DFT results

When ZnInGa4 [C2/m] is calculated with r2SCAN, the calculated band gap is 0.00 eV.
When C9H12N2O6 [P1] is calculated with r²SCAN+rVV10, the calculated band gap is 3.33 eV.
When RbMnSbCl6 [P312] is calculated with r²SCAN+U+rVV10, the hole mass (in the ab plane) is 32 m_e and the hole mass (along c) is 29 m_e.
We ran r²SCAN+rVV10 on BaBr4 [P-1] and found that its electrons per atom (filled shells, Ba 5p) is 6.0, its band centre from the valence band top (filled shells, Ba 5p) is -11.64 eV, its electrons per atom (filled shells, Br 4p) is 5.4 and its band centre from the valence band top (filled shells, Br 4p) is -1.70 eV.
When Li6PuO6 [R-3m] is calculated with r2SCAN, the energy of formation is -2.35 eV per atom.
We ran r²SCAN+U on Tl2HgUCl6 [P1] and found that its sizes of spin moments (with spin-orbit coupling, U) is 1.76 μB and its net spin moment (with spin-orbit coupling) is 1.90 μB per formula unit.
We ran r2SCAN on HfPd5As [P4/mmm] and found that its mean Bader basin volume (Hf) is 12.5 Å³, its mean Bader basin volume (Pd) is 17.2 Å³ and its mean Bader basin volume (As) is 15.3 Å³.
We ran r²SCAN+rVV10 on Ag2InAlSe4 [I-4] and found that its bulk modulus is 57 GPa.
We ran r2SCAN on YAcBi2O6 [R3] and found that its energy of formation is -2.46 eV per atom.
When TiAlSi [Cmcm] is calculated with r2SCAN (remark: metallic, and in good metals electrons carry most of the heat), the electronic thermal conductivity by Wiedemann Franz at 300 K is 52 W/(m K), the bulk over shear modulus is 1.29, the longitudinal sound speed is 8.24 km/s, the transverse sound speed is 5.09 km/s, the mean sound speed is 5.61 km/s, the Debye temperature is 679 K and the minimum lattice thermal conductivity is 1.7 W/(m K).
We ran r2SCAN on ScCo3As2 [C2/m] and found that its energy of formation is -0.50 eV per atom.
We ran r²SCAN+U on Mg5Ni3O8 [R-3m] and found that its bulk over shear modulus is 1.46, its longitudinal sound speed is 8.55 km/s, its transverse sound speed is 5.11 km/s, its mean sound speed is 5.66 km/s, its Debye temperature is 803 K and its minimum lattice thermal conductivity is 2.4 W/(m K).